Calculated properties

Crystal & Symmetry & System & Method & Remark & Result \\
\hline
O at an interstitial site in a-InGaZnO$_{4}$ & - & at a site where it rests at charge 0 as a peroxide ion, with O bonded to Ga at 2.04 Å, Zn at 2.16 Å, In at 2.27 Å, and O bonded to Ga at 2.06 Å, Ga at 2.15 Å, In at 2.42 Å & HISS & a learned potential made the glass; not checked against measurements, and a related check on crystals missed; a single hole may be bound too weakly; one site in one model & effective correlation energy U -0.95 eV \\
scandium trialuminide & Pm$\bar{3}$m, no. 221 & free-standing (111) nanofilm (thickness 1.18 nm), 5 atomic layers, with 3.5 O atoms/nm² adsorbed in an ordered layer on the top face & PBEsol on rescaled r2SCAN geometries & this method missed its lab check on elements' work functions & work function (mean of the top and bottom faces) 4.29 eV \\
Rh interstitial in a-SiO$_{2}$ & - & charge +2, Fermi level at mid-gap, mean over cells' lowest sites & PBEsol on r2SCAN geometries & not checked against measurements; a learned potential made the glass & solution energy (against bulk Rh) 6.51 eV; solution energy (against a free Rh atom) -0.16 eV \\
wurtzite gallium nitride & P6$_{3}$mc, no. 186 & Fe–Si defect pair (FeGa–SiGa), charge +1, C1 symmetry, local vibrational mode: the 3rd highest of 7 & PBEsol at r2SCAN's lattice & may lie within the host's longitudinal optical band & harmonic wavenumber 748 cm-1 \\